Relaxed structures from a DFT study of Ga on C's site in C (Fd-3m)

They can include metastable forms, forms that only their symmetry keeps from distorting, and reference structures, such as a clean host or a free molecule. Many lattices were held, and may come from another functional. Learned potentials proposed many of the starting structures, and made any amorphous part.

A supercell with the defect (215 C and 1 Ga atoms, charge +1), relaxed in HSE06:
216
Lattice="0 0 10.6793 0 -10.6793 0 10.6793 0 0" pbc="T T T"
C 0.444 -10.236 0.445
C 4.009 -10.238 0.447
C 7.566 -10.234 0.446
C 2.226 -8.457 0.445
C 5.789 -8.457 0.446
C 9.343 -8.455 0.446
C 0.443 -6.674 0.446
C 4.008 -6.675 0.443
C 7.566 -6.672 0.447
C 2.225 -4.891 0.444
C 5.789 -4.892 0.442
C 9.341 -4.891 0.448
C 0.442 -3.111 0.447
C 4.008 -3.111 0.442
C 7.565 -3.113 0.446
C 2.227 -1.333 0.447
C 5.787 -1.335 0.445
C 9.344 -1.334 0.446
C 10.228 -9.351 1.326
C 3.117 -9.349 1.33
C 6.674 -9.347 1.334
C 1.334 -7.566 1.328
C 4.9 -7.566 1.328
C 8.45 -7.569 1.33
C 3.118 -5.782 1.326
C 6.682 -5.786 1.325
C 10.232 -5.784 1.332
C 1.334 -4 1.329
C 4.899 -4.002 1.324
C 8.453 -4.005 1.335
C 3.115 -2.218 1.325
C 6.675 -2.226 1.332
C 10.231 -2.226 1.334
C 1.331 -0.451 1.328
C 4.896 -0.446 1.333
C 8.452 -0.448 1.332
C 2.23 -10.244 2.215
C 5.787 -10.234 2.225
C 9.345 -10.234 2.225
C 0.444 -8.458 2.216
C 4.009 -8.456 2.22
C 7.566 -8.455 2.224
C 2.228 -6.672 2.217
C 5.803 -6.672 2.206
C 9.339 -6.67 2.219
C 0.445 -4.891 2.222
C 4.013 -4.886 2.209
C 7.567 -4.892 2.223
C 2.228 -3.095 2.205
C 5.788 -3.113 2.222
C 9.345 -3.113 2.226
C 0.444 -1.335 2.223
C 4.009 -1.333 2.221
C 7.566 -1.334 2.225
C 1.323 -9.378 3.081
C 8.448 -9.351 3.109
C 4.895 -9.345 3.114
C 3.119 -7.562 3.097
C 6.677 -7.565 3.111
C 10.208 -7.579 3.086
C 1.341 -5.781 3.098
C 4.929 -5.786 3.074
C 8.453 -5.784 3.113
C 3.115 -3.969 3.073
C 6.679 -4.003 3.109
C 10.235 -4.005 3.115
C 1.334 -2.222 3.11
C 4.899 -2.221 3.108
C 8.453 -2.227 3.112
C 3.117 -0.45 3.11
C 10.228 -0.454 3.108
C 6.674 -0.446 3.112
C 0.444 -10.243 4.001
C 4.009 -10.239 4.003
C 7.566 -10.235 4.004
C 2.228 -8.473 3.986
C 5.788 -8.455 4.004
C 9.34 -8.456 4.003
C 0.438 -6.671 3.993
C 4.049 -6.651 3.958
C 7.566 -6.674 4.004
C 5.796 -4.891 3.997
C 9.344 -4.892 4.006
C 2.25 -4.846 3.958
C 0.445 -3.11 4.004
C 4.009 -3.102 3.996
C 7.566 -3.113 4.003
C 2.226 -1.334 4.002
C 5.789 -1.334 4.002
C 9.343 -1.334 4.004
C 1.185 -7.728 4.731
C 3.242 -5.655 4.719
C 3.119 -9.363 4.897
C 10.208 -9.374 4.88
C 6.677 -9.349 4.894
C 4.9 -7.565 4.894
C 8.451 -7.565 4.894
C 6.676 -5.784 4.892
C 10.225 -5.781 4.902
C 1.335 -3.996 4.895
C 4.915 -3.984 4.886
C 8.45 -4.002 4.895
C 3.116 -2.223 4.891
C 6.679 -2.222 4.891
C 10.23 -2.222 4.894
C 1.334 -0.452 4.893
C 4.9 -0.452 4.893
C 8.45 -0.45 4.89
C 5.803 -10.253 5.787
C 2.228 -10.242 5.787
C 9.339 -10.241 5.789
C 0.438 -8.466 5.788
C 4.049 -8.501 5.808
C 7.566 -8.455 5.785
C 5.788 -6.676 5.783
C 9.342 -6.671 5.788
Ga 2.254 -6.64 5.819
C 4.032 -4.863 5.771
C 7.564 -4.893 5.785
C 0.401 -4.845 5.812
C 2.223 -3.108 5.784
C 5.796 -3.103 5.785
C 9.326 -3.096 5.788
C 0.443 -1.334 5.785
C 4.008 -1.336 5.784
C 7.566 -1.333 5.788
C 1.341 -9.361 6.679
C 4.929 -9.385 6.674
C 8.453 -9.346 6.675
C 6.676 -7.567 6.675
C 10.225 -7.558 6.679
C 4.895 -5.79 6.669
C 8.448 -5.782 6.677
C 3.108 -4 6.672
C 6.673 -4.004 6.673
C 10.196 -3.969 6.675
C 1.332 -2.222 6.677
C 4.897 -2.226 6.673
C 8.445 -2.218 6.674
C 3.118 -0.454 6.677
C 6.682 -0.454 6.674
C 10.231 -0.448 6.675
C 3.242 -7.741 6.804
C 1.169 -5.651 6.809
C 4.013 -10.251 7.573
C 0.445 -10.237 7.568
C 7.567 -10.236 7.567
C 2.249 -8.502 7.613
C 5.796 -8.462 7.568
C 9.344 -8.454 7.567
C 4.032 -6.688 7.596
C 7.564 -6.674 7.566
C 0.401 -6.647 7.614
C 2.206 -4.855 7.604
C 5.785 -4.895 7.564
C 9.33 -4.886 7.573
C 0.436 -3.1 7.572
C 4.005 -3.112 7.566
C 7.561 -3.112 7.567
C 2.225 -1.336 7.568
C 5.789 -1.338 7.567
C 9.34 -1.332 7.568
C 3.114 -9.386 8.49
C 6.679 -9.35 8.456
C 10.235 -9.344 8.454
C 1.335 -7.564 8.464
C 4.914 -7.573 8.475
C 8.45 -7.565 8.458
C 3.108 -5.787 8.459
C 6.673 -5.787 8.455
C 10.196 -5.784 8.49
C 1.327 -3.977 8.482
C 4.89 -4.009 8.451
C 8.445 -4.002 8.457
C 3.113 -2.225 8.457
C 6.672 -2.228 8.454
C 10.227 -2.219 8.458
C 1.334 -0.451 8.459
C 4.899 -0.456 8.457
C 8.453 -0.445 8.455
C 5.788 -10.237 9.346
C 9.345 -10.233 9.346
C 0.445 -8.455 9.349
C 7.566 -8.456 9.346
C 4.005 -4.894 9.347
C 7.561 -4.892 9.348
C 5.785 -3.115 9.344
C 9.34 -3.112 9.348
C 0.442 -1.333 9.349
C 4.008 -1.338 9.348
C 7.565 -1.334 9.346
C 2.228 -10.254 9.364
C 4.009 -8.463 9.357
C 2.223 -6.675 9.352
C 5.796 -6.675 9.356
C 9.326 -6.671 9.363
C 0.436 -4.887 9.36
C 2.224 -3.099 9.36
C 4.899 -9.351 10.238
C 1.334 -9.35 10.237
C 8.453 -9.347 10.233
C 3.116 -7.568 10.236
C 6.679 -7.569 10.237
C 10.23 -7.565 10.237
C 1.332 -5.783 10.237
C 4.896 -5.786 10.233
C 8.445 -5.785 10.242
C 3.113 -4.002 10.234
C 6.672 -4.005 10.231
C 10.227 -4.001 10.24
C 1.331 -2.219 10.24
C 4.895 -2.228 10.231
C 8.451 -2.225 10.234
C 3.115 -0.455 10.242
C 6.675 -0.448 10.233
C 10.231 -0.446 10.233
